Ga₂AlInAs₂Sb₂ (Pm) (SL with (m, n) = (1, 1)) was studied in DFT (PBEsol), where its mean bond length at the Al site for 4-fold coordination equals 2.563 Å and its mean bond length at the In site for 4-fold coordination equals 2.675 Å.
Within DFT (LDA), AlGaAsSb (Pm) (SL with (m, n) = (2, 2)) is found to have a mean bond length at the Al site for 4-fold coordination of 2.551 Å and a mean bond length at the Ga site for 4-fold coordination of 2.536 Å.